First-principles data

formula; symmetry; system; functional; remark; isotropic ²⁷Al hyperfine coupling a [MHz]; axial ²⁷Al hyperfine coupling b (A∥ = a + 2b) [MHz]
α-Al2O3; R-3c, No. 167; substitutional La impurity at the Al site, charge +2, spin 1, about C1 symmetry, nucleus: Al with 6 O at 1.84 to 1.98 Å, 1.88 Å from the atom with the most spin; DD-PBE0 on HSE06 geometries; the isotropic part lacks core polarization; -6.96; 0.39
wurtzite AlN; P63mc, No. 186; N on the Al site, charge -2, spin 1, about Cs symmetry, nucleus: Al with 4 N at 1.81 to 1.96 Å, 2.41 Å from the atom with the most spin; HSE06; the isotropic part lacks core polarization; -4.17; 1.66